{"formula": "K3H2F", "sg": "Immm, #71", "case": "pressure: 3 GPa", "xc": "r2SCAN+D3(BJ)", "frequency of the lowest Γ-point optical mode (negative values denote imaginary frequencies) [cm^-1]": 109.7, "ε∞ (isotropic average)": 2.430, "mean long-wavelength refractive index": 1.559}
{"formula": "TlIn3H4O4", "sg": "P1, #1", "xc": "r2SCAN+D3(BJ)", "frequency of the lowest Γ-point optical mode (negative values denote imaginary frequencies) [cm^-1]": 38.39}
{"formula": "Mg3HgTe4", "sg": "P-43m, #215", "case": "+3% [001] uniaxial strain", "xc": "GGA-PBEsol", "frequency of the lowest Γ-point optical mode (negative values denote imaginary frequencies) [cm^-1]": 30.78}
{"formula": "Ta2W", "sg": "I4/mmm, #139", "xc": "EAM (force field)", "frequency of the lowest Γ-point optical mode (negative values denote imaginary frequencies) [cm^-1]": 130.1}
{"formula": "Y3InN", "sg": "Pm-3m", "xc": "r²SCAN", "frequency of the lowest Γ-point optical mode (negative values denote imaginary frequencies) [cm^-1]": 113.5}
{"formula": "In3Al2P5", "sg": "I-4m2, #119", "xc": "PET-OMat-S (machine-learned potential)", "frequency of the lowest Γ-point optical mode (negative values denote imaginary frequencies) [cm^-1]": 57.56, "isotropic average of the lattice thermal conductivity tensor at 300 K [W/m·K]": 24.74, "basal-plane (⊥ c) lattice thermal conductivity at T = 300 K [W/m·K]": 30.20, "isotopically pure lattice thermal conductivity κ_pure at 300 K, averaged over x, y and z [W/m·K]": 24.81}
{"formula": "SnB2TiO6", "sg": "R-3, #148", "case": "under biaxial strain of +0.8% in the (11-20) plane", "xc": "GGA-PBEsol", "frequency of the lowest Γ-point optical mode (negative values denote imaginary frequencies) [cm^-1]": -58.29, "ε∞ (isotropic average)": 5.820, "mean long-wavelength refractive index": 2.413}
{"formula": "Y2AsN", "sg": "P4/mmm, #123", "case": "pressure: 2.5 GPa", "xc": "vdW-DF3-opt2", "frequency of the lowest Γ-point optical mode (negative values denote imaginary frequencies) [cm^-1]": -160.6}
{"formula": "NbMo3", "sg": "Immm, #71", "case": "pressure: 8 GPa", "xc": "PET-OMAD-S (machine-learned potential)", "frequency of the lowest Γ-point optical mode (negative values denote imaginary frequencies) [cm^-1]": 182.8}
{"formula": "C5Bi4", "sg": "R3c, #161", "xc": "r2SCAN+D3(BJ)", "frequency of the lowest Γ-point optical mode (negative values denote imaginary frequencies) [cm^-1]": 41.84}
{"formula": "AuTi2As3", "sg": "P-4m2, #115", "xc": "PET-OMat-S (machine-learned potential)", "frequency of the lowest Γ-point optical mode (negative values denote imaginary frequencies) [cm^-1]": 45.02}
{"formula": "NiAlGe", "sg": "F-43m", "case": "at 16 GPa", "xc": "PET-OMAD-S (machine-learned potential)", "frequency of the lowest Γ-point optical mode (negative values denote imaginary frequencies) [cm^-1]": 262.7}
{"formula": "chalcopyrite CuAlS2", "case": "+2% [001] uniaxial strain", "xc": "r²SCAN", "frequency of the lowest Γ-point optical mode (negative values denote imaginary frequencies) [cm^-1]": 83.56, "ε∞ (isotropic average)": 6.008, "mean long-wavelength refractive index": 2.451, "Δn (ne − no)": 0.005, "measured": "unstrained CuAlS2 (chalcopyrite, I-42d): refractive index = 2.4"}
{"formula": "Ga5N2PAs2", "sg": "R3m, #160", "xc": "PET-OMat-S (machine-learned potential)", "frequency of the lowest Γ-point optical mode (negative values denote imaginary frequencies) [cm^-1]": 45.07}
{"formula": "Tl2BaSn2Te4", "sg": "C2/m", "case": "+3% uniaxial strain along [010]", "xc": "r²SCAN", "frequency of the lowest Γ-point optical mode (negative values denote imaginary frequencies) [cm^-1]": 15.30}
{"formula": "Ga5Al2As4Sb3", "sg": "R3m", "case": "-1% biaxial strain in the (10-10) plane", "xc": "SevenNet-0 (machine-learned potential)", "frequency of the lowest Γ-point optical mode (negative values denote imaginary frequencies) [cm^-1]": 22.43}